Simulation summary

Si, C_Si-S_Si associate, charge +1, spin 1/2, about C3v symmetry, nucleus: Si with 4 Si at 2.35 to 2.37 Å, 3.37 Å from the atom with the most spin, mean of 3 alike | DD-PBE0 on HSE06 geometries (remark: sensitive to the k-mesh) | Voronoi spin population of the atom 0.043 electrons